According to HSE06+D3, trigonal TiW2O8 (space group P-3m1) (on the lattice of HfW2O8) has a calculated smallest direct gap of 3.957 eV.
According to hybrid DFT (HSE06), tetragonal BeCu2SiS4 (space group I-42m) has a calculated smallest direct gap of 2.880 eV.
According to PBEsol0, orthorhombic MgZn3S3Se (space group Amm2) (-2% biaxial strain in the (001) plane) has a calculated smallest direct gap of 3.673 eV.
At the hybrid DFT (HSE06) level, tetragonal AlB2P2As (space group I-4m2) (+1.5% biaxial strain in the (100) plane) shows a calculated smallest direct gap of 1.439 eV.